formula	case	method	remark	log10 of the net rate per site in s⁻¹, ignoring competing reactions (150 °C)	log10 of the net rate per site in s⁻¹, ignoring competing reactions (250 °C)	log10 of the net rate per site in s⁻¹, ignoring competing reactions (350 °C)
amorphous SiO2 surface with an OH density of 4.1 nm⁻²	reaction O-H* + Ta(NMe2)5 → O-Ta(NMe2)4* + HNMe2 (Ta(NMe2)5 = pentakis(dimethylamido)tantalum) at a full inhibitor layer of bis(dimethylamino)dimethylsilane (bound by SiMe2(NMe2)2 + H* → SiC4H12N* + C2H7N; 2.1 per nm²), less one molecule per cell,, 10 Pa gas pressure, 1.45 nm² cell	transition-state theory on rev-vdW-DF2//r2SCAN+rVV10	not checked against measurements; one patch of a glass that a learned potential made; the reference layer relaxed to a lower form; the slab has a lower form; with estimated vibrations	1.2	0.7	0.0